First-principles data

r2SCAN run on Rb3Mn4CuP4 [No. 38] finished: magnetic moment = 0.00 μB/atom
HSE06 run on elpasolite K2NaScF6 finished: magnetic moment = 0.00 μB/atom